DFT results

Task: estimate the PBEsol+DMFT result for MnWCaP₂ (space group I-4m2).
Answer: maximum long-time d-shell magnetic moment in the paramagnetic phase 2.213 μ_B and max. d-shell μ_inst 2.704 μ_B